First-principles data

1. pristine NiAl (110) facet, C atom (bonded to 3 H and N; one of 4 alike) of intact adsorbed SiMe2(NMe2)2, coverage 1.08 per nm²: r2SCAN+rVV10 shortest bond length C-H 1.09 Å, longest bond length C-H 1.10 Å, bond length C-N 1.48 Å, height above the adsorbate-free surface's top heavy atom 3.0 Å
2. a-SiO2 (4.1 OH/nm²), C atom (in C6H14NSi; bonded to 2 H, N and C; one of 2 alike) of the adsorbed product of the step O-H* + SiMe3(NC4H8) → O-SiMe2(NC4H8)* + CH4, coverage 0.69 per nm²: r2SCAN+rVV10 (remark: one small patch, and a learned potential made the glass; the surface is metastable, as it has a lower form; the product may have lower forms) shortest bond length C-H 1.09 Å, longest bond length C-H 1.10 Å, bond length C-N 1.50 Å, bond length C-C 1.53 Å, height above the adsorbate-free surface's top heavy atom -0.9 Å
3. clean β-Si3N4(0001) surface, C atom (bonded to 3 H and N; one of 8 alike) of intact adsorbed Hf(NMe2)4, coverage 0.67 per nm²: r2SCAN+rVV10 (remark: the surface is metastable, as it has a lower form; partly dissociated, with a bond stretched by over 18%) shortest bond length C-H 1.08 Å, longest bond length C-H 1.10 Å, bond length C-N 1.45 Å, height above the adsorbate-free surface's top heavy atom 4.2 Å
4. pristine molybdenum (110) substrate, C atom (bonded to 2 H and 2 C; C-C 1.51 to 1.52 Å) of intact adsorbed BuNH2, coverage 0.89 per nm²: r2SCAN+rVV10 shortest bond length C-H 1.10 Å, longest bond length C-H 1.11 Å, height above the adsorbate-free surface's top heavy atom 3.3 Å
5. hydroxyl-covered (0001) face of alpha-Al2O3 bearing 15.3 bridged OH groups per square nanometre, C atom (in C4H10Ga; bonded to 3 H and C; one of 2 alike) of the adsorbed product of the step O-H* + GaEt3 → O-GaEt2* + C2H6, coverage 0.73 per nm²: r2SCAN+rVV10 (remark: the product may have lower forms) shortest bond length C-H 1.09 Å, longest bond length C-H 1.10 Å, bond length C-C 1.53 Å, height above the adsorbate-free surface's top heavy atom 3.1 Å
6. Ru(0001), with a full layer of H in fcc hollows, C atom (bonded to 2 H, N and C) of intact adsorbed BuNH2, coverage 0.99 per nm²: r2SCAN+rVV10 shortest bond length C-H 1.09 Å, longest bond length C-H 1.10 Å, bond length C-N 1.48 Å, bond length C-C 1.52 Å, height above the adsorbate-free surface's top heavy atom 3.5 Å
7. bare W(110), C atom (in C2H5; bonded to 2 H and C, and to 3 W of the surface; one of 2 alike) of reacted AlEt3 (split into C2H5Al (on W) and 2 × C2H5 (on W)), coverage 0.88 per nm²: r2SCAN+rVV10 (remark: other products may be lower) shortest bond length C-H 1.13 Å, longest bond length C-H 1.14 Å, bond length C-C 1.52 Å, shortest bond length C-W (to the surface) 2.30 Å, longest bond length C-W (to the surface) 2.41 Å, height above the adsorbate-free surface's top heavy atom 1.7 Å
8. bare TiSi2 (001) substrate (C54 phase), C atom (in C4H10N; bonded to 3 H and C, and to Ti of the surface) of reacted Ta(NtBu)(NEt2)3 (split into C12H29N3Ta (on Si and Ti) and C4H10N (on Si and Ti)), coverage 0.64 per nm²: r2SCAN+rVV10 (remark: the thin slab distorts; the surface is metastable, as it has a lower form; other products may be lower) shortest bond length C-H 1.09 Å, longest bond length C-H 1.11 Å, bond length C-C 1.54 Å, bond length C-Ti (to the surface) 2.75 Å, height above the adsorbate-free surface's top heavy atom 2.5 Å
9. Si(100)-(2×1), with one H on each dimer atom, C atom (in C6H18N3Ti; bonded to 3 H and N; one of 6 alike) of the adsorbed product of the step Si-H* + Ti(NMe2)4 → Si-Ti(NMe2)3* + HNMe2, coverage 0.85 per nm²: r2SCAN+rVV10 (remark: the product may have lower forms) shortest bond length C-H 1.09 Å, longest bond length C-H 1.10 Å, bond length C-N 1.44 Å, height above the adsorbate-free surface's top heavy atom 4.7 Å
10. pristine RuAl (110) facet, C atom (in C6H18N3Sn; bonded to 3 H and N; C-N 1.47 Å) of reacted Sn(NMe2)4 (split into C6H18N3Sn (on Al and Ru) and C2H6N (on Al and Ru)), coverage 1.00 per nm²: r2SCAN+rVV10 (remark: other products may be lower) shortest bond length C-H 1.09 Å, longest bond length C-H 1.13 Å, height above the adsorbate-free surface's top heavy atom 2.6 Å
11. clean amorphous InGaZnO4, C atom (bonded to 3 H and Al, and to In of the surface) of intact adsorbed AlMe3, coverage 0.86 per nm²: r2SCAN+rVV10 (remark: one small patch, and a learned potential made the glass; at best metastable, as a reacted form is lower) shortest bond length C-H 1.09 Å, longest bond length C-H 1.10 Å, bond length C-Al 2.11 Å, bond length C-In (to the surface) 2.45 Å, height above the adsorbate-free surface's top heavy atom 1.0 Å
12. hydroxyl-covered monoclinic HfO2(-111) with OH densities of 2.3 nm⁻² (terminal) and 2.3 nm⁻² (bridging), C atom (in CH3O; bonded to 3 H and O) of reacted SiMe3(OMe) (split into C3H9Si (on O) and CH3O (on Hf)), coverage 0.76 per nm²: r2SCAN+rVV10 (remark: other products may be lower) shortest bond length C-H 1.09 Å, longest bond length C-H 1.10 Å, bond length C-O 1.41 Å, height above the adsorbate-free surface's top heavy atom 1.0 Å
13. pristine TiN (100) facet, C atom (in C3H9Si; bonded to 3 H and Si; one of 2 alike) of reacted SiMe3Cl (split into C3H9Si (on N and Ti) and Cl (on Ti)), coverage 0.86 per nm²: r2SCAN+rVV10 (remark: other products may be lower) shortest bond length C-H 1.09 Å, longest bond length C-H 1.10 Å, bond length C-Si 1.87 Å, height above the adsorbate-free surface's top heavy atom 2.9 Å
14. pristine InP (110) facet, C atom (in C6H18HfN3; bonded to 3 H and N; one of 6 alike) of the adsorbed product of the step Hf(NMe2)4 → Hf(NMe2)3* + NMe2*, coverage 0.68 per nm²: r2SCAN+rVV10 (remark: the product may have lower forms) shortest bond length C-H 1.09 Å, longest bond length C-H 1.10 Å, bond length C-N 1.45 Å, height above the adsorbate-free surface's top heavy atom 3.5 Å